DFT results

We ran GGA-PBEsol on Ti5TaC4Si2 [P-3m1] and found that its electronic density of states near the Fermi level (within about 0.4 eV) is 0.312 states/eV per atom.

When a neutral Se vacancy defect (VSe) (next to 2 Ga) in AlGa3In4Se8 [P-42m] (32-atom cell) is calculated with r²SCAN, the electronic density of states near the Fermi level (within about 0.4 eV) is 0.135 states/eV per atom.